First-principles data

With r²SCAN, we obtain for Cu2SnSe2S in Cc a density of 5.46 g/cm³, an energy above competing phases of 18 meV/atom and a cohesive energy of 3.55 eV/atom.

With HSE06, we obtain for Ca23MgGe4O32 in Cmmm a density of 3.54 g/cm³ and an energy above competing phases of 83 meV/atom.

With r2SCAN+U, we obtain for zinc gallium oxide spinel a density of 6.18 g/cm³ and an energy above competing phases of -54 meV/atom. As measured, ZnGa2O4 (Fd-3m) has a density of 6.1544 g/cm³.

With r2SCAN+rVV10, we obtain for Li2Ac2Sn3 in Cmcm a density of 7.02 g/cm³, an energy above competing phases of -5 meV/atom, a cohesive energy of 3.82 eV/atom and a states at Fermi level of 0.20 per eV per atom.

Calculations on Sr8Y3Cu8CrNb4O32 in P1 with r2SCAN+U yield a density of 5.81 g/cm³ and an energy above competing phases of 53 meV/atom.

With r²SCAN, we obtain for Ti6PdSn in Pm-3 a density of 6.29 g/cm³, an energy above competing phases of 22 meV/atom, a cohesive energy of 4.75 eV/atom and a states at Fermi level of 1.00 per eV per atom.

Calculations on Ag2HgSnTe2Se2 in C2 with r2SCAN+rVV10 yield a density of 6.48 g/cm³, an energy above competing phases of 41 meV/atom and a cohesive energy of 2.82 eV/atom.

With r²SCAN, we obtain for BT2 (BaTi2O5) in C2 a density of 5.09 g/cm³, an energy above competing phases of 5 meV/atom and a cohesive energy of 6.58 eV/atom. Experimentally, BaTi2O5 (C2) has a density of 5.2 g/cm³ (monoclinic, single crystal).